Simulation summary

Compound & Symmetry & Functional & Calculated least direct gap with spin-orbit coupling [eV] \\
\hline
orthorhombic Cs2AuPS4 & Pbcm & r2SCAN+rVV10 & 2.25 \\
monoclinic BaAg2SiTeS3 & Cm & r2SCAN+rVV10 & 1.53 \\
RbZnSbBr6 & P312 & r2SCAN+rVV10 & 2.90 \\
CaGa2Te4 & I422 & r2SCAN+rVV10 & 0.69 \\